DFT results

[r2SCAN molecular dynamics] (110)-oriented tungsten with 1.2 × 10¹⁴ fluorine atoms/cm² added to its bare surface, recoil ejection of WF from the surface, collective kick of the WF unit (shared ligands in) along the surface normal, outward, 10 W–W and 1 F–W bonds to the surface, W at −1.62 Å relative to the highest atom, 0.85 nm² cell, 0 K, one 11.43 eV trajectory: kinetic energy of the WF along the normal (at 16.26 fs) = 10.27 eV, kinetic energy of the WF along the normal (at 33.6 fs) = 8.70 eV, kinetic energy of the WF along the normal (at 51.79 fs) = 6.98 eV, kinetic energy of the WF along the normal (at 72.48 fs) = 4.96 eV, kinetic energy of the WF along the normal (at 98.46 fs) = 3.24 eV, kinetic energy of the WF along the normal (at 131.09 fs) = 1.87 eV